First-principles data

solid Pr(C5H4SiMe3)3 (C5H4SiMe3 has SMILES C[Si](C)(C)c1cc[cH-]c1), molecular crystal, space group Pbca, 8 formula units per primitive cell by rev-vdW-DF2 => Pr-C bond length (avg.) 2.797 Å, shortest intermolecular C···H distance 2.69 Å, shortest H···H contact between neighboring molecules 2.21 Å, shortest C···C contact between neighboring molecules 3.46 Å